formula & case & method & remark & electronic energy of the singlet relative to the triplet [eV] \\
\hline
gaseous MnCp(CO)(NCMe) & name: (acetonitrile)(carbonyl)(cyclopentadienyl)manganese & ωB97M-V//ωB97X-D3(BJ) & the singlet is spin-contaminated, so the true gap is probably about twice this; a ground state's spin is unsure & 0.38 \\